Computed values

Compound & System & Theory & Remark & ΔEB(Ni 2p3/2) relative to the substrate line [eV] & Initial-state Ni 2p3/2 chemical shift referenced to the substrate signal [eV] & Final-state term of ΔEB(Ni 2p3/2) relative to the substrate peak [eV] \\
\hline
pristine NiSi(010) in the Pnma setting with b as the smallest lattice parameter & surface Ni atom (bonded to H and 4 Si, and to Si of the adsorbate; 0.2 Å above the adsorbate-free surface's top heavy atom) beside intact adsorbed SiH3(NEt2), coverage = 0.89/nm2 & r2SCAN ΔSCF on r2SCAN+rVV10 geometries & its lab check passed, but had no case like this; the thin slab distorts; the surface is metastable, as it has a lower form & 0.03 & -0.08 & 0.11 \\